First-principles data

1. CrV2Te4 (Cm, No. 8): r²SCAN redness a* less yellowness b* 2.4
2. Ga2O3 (Pbcn), (100) surface: r²SCAN surface energy 1.35 J/m2
3. KCuZrSe3 (Cmcm): HSE06 lattice thermal conductivity in its best direction at 300 K by the Boltzmann equation in HSE06 1.96 W/(m K)
4. quadruple perovskite SrCu3Sn4O12: HSE06, on the structure from r2SCAN+U electronic permittivity 4.28
5. Ag2MgSiSeS3 (Cm), (11-1) surface: r²SCAN (remark: perhaps lowered by a distortion) surface energy 0.45 J/m2
6. Zr2TlC MAX phase: r²SCAN formation energy -0.75 eV/atom
7. Ga4TeSe3 (P63mc): strained cells' levels (r2SCAN, without spin-orbit coupling) electrons' deformation potential 5.2 eV
8. Ge2SeS (Pmc2_1, No. 26): r2SCAN+rVV10 volume 22.4 Å³/atom
9. In4AsP3 (I-42m, No. 121): HSE06 computed band gap 1.16 eV
10. TiV2O4 (Fd-3m, No. 227): r2SCAN+U bulk modulus 181 GPa
11. double perovskite NaLa2TaO6: DD-RSH-CAM with spin-orbit coupling computed excess of the least direct gap over the band gap by DD-RSH-CAM 0.16 eV
12. SnGeO3 (R-3, No. 148): r2SCAN+rVV10 density 5.44 g/cm³, energy above competing phases 22 meV/atom, cohesive energy 4.94 eV/atom